DFT results

Within HSE06, Mn₂CoPt₂Ni (No. 99) (remark: not the ground state; doubtful: the cell isn't fully relaxed) is found to have a formation energy of -0.58 eV/atom.